| formula | symmetry | system | method | result |
|---|---|---|---|---|
| monoclinic Ta5V4Mo | Cm | - | DFT (r2SCAN) | cell volume per atom 15.9 A^3/atom |
| orthorhombic NbCo2B2 | Cmc21 | (010) facet, film 9.5 angstroms in thickness | DFT (r2SCAN) | surface energy 3.28 J m-2 |
| orthorhombic Ga5AlP4Sb2 | Pmm2 | - | hybrid DFT (HSE06) | calculated largest gap near E_F 1.026 eV; calculated HOMO-LUMO energy gap ΔE_HL 1.026 eV |
| rhombohedral Co3NiAs3S5 | R3 | Cu_Co, site fraction 1/6 | DFT (PBEsol) | substitution energy E_sub 1.25 eV |